The (100) surface of Ni3Al (space group Pmmn) (8.1 Å film) was studied in WC (remark: doubtful: it includes the strain energy of another functional's geometry), where its surface energy equals 2.13 J/m^2.
Within r2SCAN+rVV10, Al2 In1 Ir2 Ni1 Ti3(010) surface (space group Amm2) (18.7 Å slab) is found to have a surface energy of 3.04 J/m^2.
Within SG4, Al1 Cu4 Y5(101) surface (space group P4/mmm) (10.1 Å slab) (remark: doubtful: it includes the strain energy of another functional's geometry) is found to have a surface energy of 1.56 J/m^2.
Within r2SCAN+D3(BJ)-ATM, Al2 Ga1 P1 Sb2(010) surface (space group Cm) (8.4 Å slab) is found to have a surface energy of 0.77 J/m^2.
Cs3 O2 S2 V1(100) surface (space group Imm2) (6.5 Å slab) was studied in MACE-MPA-0 (machine-learned potential) (remark: doubtful: the cells may differ in a second way, such as a distortion that only some of them made, so their differences needn't come from the stated change), where its surface energy equals 0.08 J/m^2.
Within PBEsol, the (11-20) surface of HgSbP (space group P3m1) (9.6 Å film) is found to have a surface energy of 0.40 J/m^2.
Within PBEsol, Co1 Fe1(010) surface (space group Cmme) (7.9 Å slab) is found to have a surface energy of 2.66 J/m^2.
Within r²SCAN, Ni3 Si4(001) surface (space group C2/m) (4.5 Å slab) is found to have a surface energy of 1.68 J/m^2.
Within r²SCAN, Sn2 Ta1(101) surface (space group I4/mcm) (10.8 Å slab) is found to have a surface energy of 1.06 J/m^2.
Within r²SCAN, Pd(111) surface (17.9 Å slab) is found to have a surface energy of 1.53 J/m^2. Experimentally, Pd (fcc, Fm-3m) has a mean surface energy of 2.1 J/m².
Ca2 Ru1 Zn6(0001) surface (space group P-3m1) (11.6 Å slab) was studied in LDA (remark: doubtful: it includes the strain energy of another functional's geometry), where its surface energy equals 1.24 J/m^2.
Ag1 Au4 Pt1(010) surface (space group Cmc2_1) (14.8 Å slab) was studied in r²SCAN, where its surface energy equals 1.03 J/m^2.
Au1 Pt2 Zn6(001) surface (space group C2/m) (15.7 Å slab) was studied in r²SCAN, where its surface energy equals 1.13 J/m^2.
The (100) surface of CaAuGa (space group C2/m) (7.7 Å film) was studied in r²SCAN, where its surface energy equals 1.06 J/m^2.
Ag1 Al1 Cu2(001) surface (space group Pmmn) (14.0 Å slab) was studied in GAM (remark: doubtful: it includes the strain energy of another functional's geometry), where its surface energy equals 1.17 J/m^2.
Within MS0, Au1 Cu4(110) surface (space group I4/mmm) (7.7 Å slab) (remark: doubtful: it includes the strain energy of another functional's geometry) is found to have a surface energy of 1.51 J/m^2. As measured, Cu0.8Au0.2 (alloy) has a mean surface energy of 1.16 J/m² (1123 K).